* diamond-structure Si (Fd-3m) in which Ga replaces 0.463% of the atoms (N_Ga = 2.3×10²⁰ cm⁻³), periodic charge-neutral doping, pristine r2SCAN lattice constants, SOC not included: r²SCAN (remark: not checked against measurements) Fermi level below the valence band edge 0.111 eV, Fermi level below the conduction band edge 0.855 eV
* P-doped 2H-WS$_{2}$ (P63/mmc) with 1% of S sites substituted (3.7×10²⁰ cm⁻³), periodically doped bulk layered solid, neutral dopants, cell held at the pristine r2SCAN+rVV10 size and shape, no spin-orbit interaction: TASK on r2SCAN+rVV10 geometries (remark: not checked against measurements) Fermi level below the valence band edge 0.253 eV, Fermi level below the conduction band edge 1.581 eV
* InAs:Cd (F-43m, N_Cd = 6.6×10²⁰ cm⁻³, 3.7% of In sites), periodically repeated neutral impurity, at the pure host's r2SCAN+rVV10 lattice constants, SOC not included: HSE06 on r2SCAN geometries (remark: not checked against measurements) Fermi level below the valence band edge (undoped host with as many holes in jellium) 0.218 eV
* 3C-SiC (F-43m) with Al on 0.926% of the Si sites (4.5×10²⁰ cm⁻³), periodic array of neutral dopants, at the undoped r2SCAN lattice, no spin-orbit coupling: r²SCAN (remark: not checked against measurements) Fermi level below the valence band edge 0.057 eV, Fermi level below the conduction band edge 1.754 eV
* diamond-structure Si (Fd-3m) in which Ga replaces 0.781% of the atoms (N_Ga = 3.9×10²⁰ cm⁻³), periodic charge-neutral doping, pristine r2SCAN lattice constants, SOC not included: r²SCAN (remark: not checked against measurements) Fermi level below the valence band edge (undoped host with as many holes in rigid bands) 0.164 eV, density of states at the Fermi level (undoped host with as many holes in rigid bands) 3.6e+21 per eV per cm³
* bulk InAs (F-43m) in which Be substitutes for 6.25% of the In (N_Be = 1.1×10²¹ cm⁻³), periodically repeated neutral impurity, at the pure host's r2SCAN+rVV10 lattice constants, SOC not included: LAK on r2SCAN geometries (remark: not checked against measurements) Fermi level below the valence band edge (undoped host with as many holes in rigid bands) 0.273 eV, density of states at the Fermi level (undoped host with as many holes in rigid bands) 6.5e+21 per eV per cm³
* InP:Si (F-43m, N_Si = 7.3×10²⁰ cm⁻³, 3.7% of P sites), periodically repeated neutral impurity, at the pure host's r2SCAN+rVV10 lattice constants, SOC not included: HSE06 on r2SCAN geometries (remark: not checked against measurements) Fermi level below the valence band edge 0.204 eV, Fermi level below the conduction band edge 1.452 eV
* Ta-doped 2H-MoS$_{2}$ (P63/mmc) with 4.17% of Mo sites substituted (7.7×10²⁰ cm⁻³), periodically doped bulk layered solid, neutral dopants, cell held at the pristine r2SCAN+rVV10 size and shape, no spin-orbit interaction: HSE06 on r2SCAN+rVV10 geometries (remark: not checked against measurements) Fermi level below the valence band edge (undoped host with as many holes in rigid bands) 0.408 eV, density of states at the Fermi level (undoped host with as many holes in rigid bands) 3.2e+21 per eV per cm³